DFT results

Formula & Space group & System & Theory & Volume [A^3/atom] \\
\hline
Cu2InGaO4 & P-3m1 & 1 + 1 superlattice & MACE-MPA-0 (machine-learned potential) & 12.9 \\
Pd4SiGe3 & Pm & - & DFT-r2SCAN & 15.8 \\
AlGaP2 & P-4m2 & (4,4) superlattice & GFN1-xTB (tight binding) & 22.0 \\
CsSnClIBr & P4/mmm & (1,1) superlattice & DFT-PBE & 42.4 \\